Q: What does HSE06 hybrid DFT give for Rb2AuAgS2 (space group C2/m)?
A: The theoretical band gap is 2.49 eV.

Task: estimate the DD-r2SCANH result for Sr2CdO3 (space group P-3m1).
Answer: theoretical band gap 4.70 eV

Task: estimate the PBEsol+D3(BJ) result for ordered Sr0.75Ca1.25As (space group C2) (under +1.12% shear between [010] and [001]).
Answer: theoretical band gap 0.00 eV

Q: What does MS0 give for TiWNi2Zn2 (space group P-3m1)?
A: The theoretical band gap is 0.00 eV.

Task: estimate the DFT-LDA result for Al3NPSb (space group P3m1) (constrained to the Ga3NPSb lattice).
Answer: theoretical band gap 0.00 eV

Q: What does HSE06 hybrid DFT give for AlGaSTe2 (space group Cc)?
A: The theoretical band gap is 2.64 eV.

Task: estimate the GW (G₀W₀@r2SCAN) result for CaTa2O6 (space group C2/m).
Answer: theoretical band gap 6.43 eV
In experiments on CaTa2O6 (phase not stated), the band gap is 4.0 eV.

Q: What does DFT (PBEsol) give for LuAlSi2O7 (space group C2)?
A: The theoretical band gap is 4.78 eV.